Simulation summary

- KSnAsTe (space group P4/mbm): DFT-HSE06 theoretical band gap Eg 0.7 eV